{"formula": "Al1 Br1 S1", "sg": "C2/m, #12", "xc": "rev-vdW-DF2", "energy relative to the P21/m phase [meV atom⁻¹]": -9.80}
{"formula": "Au-Ag compound AuAg", "sg": "R-3m, #166", "xc": "EAM (force field)", "energy relative to the P21/m phase [meV atom⁻¹]": -11.90}
{"formula": "Sr2PdAg", "sg": "Fm-3m", "xc": "revTPSS", "remark": "doubtful: it includes the strain energy of another functional's geometry", "energy relative to the P21/m phase [meV atom⁻¹]": 62.50}
{"formula": "La-Ni-Cu compound La2NiCu", "sg": "Amm2, #38", "xc": "OFR2", "remark": "doubtful: it includes the strain energy of another functional's geometry", "energy relative to the P21/m phase [meV atom⁻¹]": 7.39}